Formula	Symmetry	System	Method	Theoretical band gap [eV]
ordered Y2AgIn0.5Ga0.5	R-3m, #166	-	BEEF-vdW	0.00
K2BF6(010) slab	Cm, #8	5.2 Å thick layer	r2SCAN+rVV10	0.00